Simulation summary

PET-MAD-S 1.6 (machine-learned potential) gives RuPt2Al4 [R-3m] a lowest optical-branch frequency at the BZ center (negative for an imaginary mode) of 96.33 cm^-1.
LDA gives an Ag2 Ca1 F8 Zn1(010) slab [C2/m, #12] (3.4 Å film) an average DOS within approximately ±0.2 eV of the Fermi level of 0.675 states/eV per atom.
PBEsol gives O_F (site 1 of 3) in Bi1 F5 Ni1 [C2/c, #15] (1 in 20) (remark: not the ground state) a substitution energy of 1.86 eV.
PBEsol predicts that a Ba1 Ca1 Pb1(100) slab [Pnma, #62] (8.8 Å film) (remark: doubtful: the cell's symmetry or starting geometry may have kept it from a lower structure) has a surface energy σ of 0.80 J/m².
r²SCAN predicts that Po1 Sc1 [P63/mmc, #194] has a formation energy per atom of -0.82 eV/atom.
PBEsol gives Br_Cl in Cl1 Gd1 O1 [P4/nmm, #129] (1 in 8) a total spin magnetic moment of the cell of 56 μ_B and a highest spin moment of any atom of 6.855 μ_B.
r²SCAN predicts that Nb substituting for Zr in YZrN2 [R-3m] (1 in 7) has an average DOS within approximately ±0.4 eV of the Fermi level of 0.229 states/eV per atom.
r²SCAN predicts that Sb substituting for Cu in stannite Cu2ZnSiTe4 [I-42m] (1 in 8) has an a-axis lattice constant of 6.088 Å, a lattice parameter c of 12.04 Å, an average distance from the impurity site to the 4 nearest atoms of 2.970 Å and a volumetric strain based on volume per atom of 4.965 %.